compound, symmetry, functional, remark, highest Γ-point phonon frequency [cm⁻¹]
SnYKS₄, P2₁, HSEsol, without LO-TO splitting, 404